DFT results

| compound | space group | theory | remark | enthalpy of formation [eV per atom] |
|---|---|---|---|---|
| NiPd₅Cd₂ | I4/mmm | DFT-PBEsol | - | -0.17 |
| Al₃N₂Sb | Immm | RPA@r2SCAN | - | -0.34 |
| Cr₂Hf₂C₃ | R3m | AM05 | doubtful: it includes the strain energy of another functional's geometry | -0.40 |
| TiFeCoSi | P4₂22 | PET-OMat-S (machine-learned potential) | - | -0.51 |
| BaZn2Si | R3m | DFT-PBEsol | - | -0.20 |
| GaAl₂N₃ | Amm2 | PET-MAD-S 1.6 (machine-learned potential) | - | -1.15 |
| C₁₂H₂₄N₂Te₂ | P-1 | rVV10 | - | -0.13 |
| Mo₃GaC₂ | P6₃/mmc | DFT-r2SCAN | - | -0.06 |
| Ba4Mg3Cu | P4/mmm | r2SCAN+SOC | - | 0.01 |
| Mg₂Al | Pnma | SevenNet-l3i5 (machine-learned potential) | - | 0.03 |
| SrAl2HfO6 | P-6m2 | rMS-RPBEl | doubtful: it includes the strain energy of another functional's geometry | -2.04 |
| AuGaS₂ | I-42d | PET-MAD-S 1.6+D3(BJ) (machine-learned potential) | - | -0.49 |